First-principles data

When BaPtZnGa2 (space group I-4m2, #119) is calculated with AM05, the DOS within ~0.2 eV of E_F is 0.614 states/eV per atom.

When Pt4Co4Al (space group I4/mmm, #139) is calculated with HSE06, the DOS within ~0.2 eV of E_F is 0.346 states/eV per atom, the spin polarisation near the Fermi level is -41.73 % and the maximum atom-resolved spin moment is 2.213 μB.

We ran vdW-DF2 on CSe2 (space group P-3m1, #164) and found that its DOS within ~0.2 eV of E_F is 0.818 states/eV per atom, its Fermi-surface average of v_F is 4.533 10⁵ m/s and its total energy with respect to the R-3c structure is 946.7 meV/atom.

We ran r2SCAN on Ba5AgZn4 (space group P4/mmm, #123) and found that its DOS within ~0.2 eV of E_F is 0.885 states/eV per atom, its G_VRH is 13.50 GPa, its Young's modulus (Voigt–Reuss–Hill average) is 33.94 GPa, its elastic stiffness c11 is 37.28 GPa, its elastic stiffness c12 is 15.80 GPa and its elastic stiffness c13 is 16.57 GPa.

When YZnGa (space group Imm2, #44) is calculated with r2SCAN, the DOS within ~0.2 eV of E_F is 0.534 states/eV per atom.

We ran LDA on CaNiO2 (space group P4/mmm, #123) (at p = 4 GPa) and found that its DOS within ~0.2 eV of E_F is 0.674 states/eV per atom.

We ran r2SCAN on Hf3Zr3Ta2N2 (space group Fmmm, #69) and found that its DOS within ~0.2 eV of E_F is 0.554 states/eV per atom.

When TiMoMn4 (space group F-43m, #216) is calculated with PBEsol, the DOS within ~0.2 eV of E_F is 1.595 states/eV per atom.

When Mn7Ni (space group Pmmm, #47) (under biaxial strain of +3% in the (001) plane) is calculated with PBEsol (remark: doubtful), the DOS within ~0.2 eV of E_F is 1.269 states/eV per atom, the spin polarisation near the Fermi level is 8.59 %, the maximum atom-resolved spin moment is 1.902 μB, the energy relative to the unstrained structure is 12.66 meV/atom and the ⟨σ_∥⟩ (tension positive) is 5.596 GPa.

We ran HSE06 on Mn4Co5 (space group I4/mmm) (+1.2% uniaxial strain along [100]) and found that its DOS within ~0.2 eV of E_F is 0.220 states/eV per atom, its spin polarisation near the Fermi level is -7.36 % and its maximum atom-resolved spin moment is 3.788 μB.

When Ta2MoRe (space group Fm-3m, #225) is calculated with r2SCAN, the DOS within ~0.2 eV of E_F is 0.463 states/eV per atom, the Fermi-surface average of v_F is 7.205 10⁵ m/s, the G_VRH is 122.5 GPa, the Young's modulus (Voigt–Reuss–Hill average) is 319.6 GPa, the elastic stiffness c11 is 477.9 GPa and the elastic stiffness c12 is 170.2 GPa.

When Ti2S3Te (space group P3m1, #156) (at p = 6 GPa) is calculated with TM, the DOS within ~0.2 eV of E_F is 0.339 states/eV per atom.

We ran SOGGA on Zn7InN2 (space group P4/mmm, #123) (in the Mn7InN2 lattice) (remark: doubtful) and found that its DOS within ~0.2 eV of E_F is 0.236 states/eV per atom.

When Hf3Rh2PtAl3 (space group P-62m, #189) is calculated with optB88-vdW, the DOS within ~0.2 eV of E_F is 0.477 states/eV per atom.

We ran MVS on TiRh3 (space group Pm-3m, #221) (+3.6% (110) biaxial strain, out-of-plane dimension fixed) (remark: doubtful: the k-mesh, or the interpolation on it, may be too coarse) and found that its DOS within ~0.2 eV of E_F is 1.054 states/eV per atom.

We ran MS-PBEl on PtCo2PdNi4 (space group Pmmm, #47) (uniaxial strain ∥ [100]: -0.5%) (remark: doubtful: the cells may be in different spin or electronic states, so their differences needn't come from the stated change) and found that its DOS within ~0.2 eV of E_F is 0.849 states/eV per atom, its spin polarisation near the Fermi level is -66.00 % and its maximum atom-resolved spin moment is 2.058 μB.